Computed values

| Compound | System | Method | Remark | ΔE_B(O 1s) with respect to the pristine-film O average [eV] |
|---|---|---|---|---|
| amorphous InGaZnO4 of low density (5.24 g/cm³) | O atom (neighbours Ga at 2.00 Å (which has 5 O), Zn at 2.03 Å (5 O), Zn at 2.08 Å (4 O), In at 2.10 Å (4 O); 2.91 Å from the defect) at an O vacancy (charge +2; the missing O was bonded to 1 In, 1 Ga and 1 Zn; nearest metals In at 2.6 Å, Zn at 2.9 Å and Zn at 3.4 Å) | LAK ΔSCF on r²SCAN geometries | not checked against measurements; a learned potential made the glass; includes a lasting rearrangement of the glass; without the cell's charged background, about 0.2 eV higher per unit of positive charge | 0.63 |